First-principles data

Task: estimate the HSE06 hybrid DFT result for TaMo₃ (#225).
Answer: electronic density of states near the Fermi level (within about 0.2 eV) 0.388 states/eV per atom and mean Fermi speed 8.760 10⁵ m/s

Task: estimate the rMS-RPBEl result for ordered Hf₀.₅Zr₀.₅TiAs (#107) (at 2.5 GPa).
Answer: electronic density of states near the Fermi level (within about 0.2 eV) 0.483 states/eV per atom

Q: What does r2SCAN meta-GGA give for BaAu₃Ga (#107) (on the lattice of BaAu3Si)?
A: The electronic density of states near the Fermi level (within about 0.2 eV) is 0.456 states/eV per atom, the polarization-averaged intraband plasma energy is 4.356 eV, the free-carrier plasma energy in the ab plane is 4.656 eV, the ħω_p,c is 3.683 eV, the (ρλ)_avg over directions is 16.65 10⁻¹⁶ Ω m² and the (ρλ)_ab is 14.87 10⁻¹⁶ Ω m².

Q: What does r2SCAN meta-GGA give for Ta₂SiP₃ (#115) (on the lattice of Hf2SiP3)?
A: The electronic density of states near the Fermi level (within about 0.2 eV) is 0.265 states/eV per atom, the polarization-averaged intraband plasma energy is 3.477 eV, the free-carrier plasma energy in the ab plane is 4.051 eV, the ħω_p,c is 1.859 eV, the (ρλ)_avg over directions is 24.13 10⁻¹⁶ Ω m² and the (ρλ)_ab is 18.03 10⁻¹⁶ Ω m².